Simulation summary

compound & system & method & remark & transition level above valence band of amorphous Si3N4 (+1/0) [eV] & transition level above valence band of amorphous Si3N4 (0/-1) [eV] \\
\hline
N vacancy with added O near the interface of SiO2 on Si3N4 (model 2) & 0.0 Å from interface 1 on the amorphous Si$_{3}$N$_{4}$ side & TASK & one site in one model; the same calculation in HSE06 missed its lab check & 1.51 & 2.74 \\